Computed values

Crystal  Case  Functional  Remark  Solution energy (taking up monoclinic ZrO2 and giving off monoclinic HfO2) [eV per Zr]  Size of the change in the vacuum-level discontinuity caused by doping [eV]
a free-standing (100) film of 6 cation layers cut from polar orthorhombic (Pca21) HfO2  polar axis c, 1×2 cell, bare, doped with 1 Zr for Hf per 51 Å² cell, dopants in the middle layers  PBEsol on r2SCAN+rVV10 geometries  not checked against measurements  -0.012  0.03